Computed values

[r2SCAN+rVV10] Be4Te5Zn (I-4): net spin moment = 0.00 μB per atom